Computed values

We ran rev-vdW-DF2 on a 2D slab of SnPtSe4 (C2/m) (3L) and found that its average electron effective mass is 0.43 m_0.
When MgCd4S3Se2 (Cm) is calculated with r²SCAN, the theoretical largest spacing between adjacent energy levels near the Fermi level is 1.644 eV and the theoretical energy of the lowest unoccupied state relative to the highest occupied state is 1.644 eV.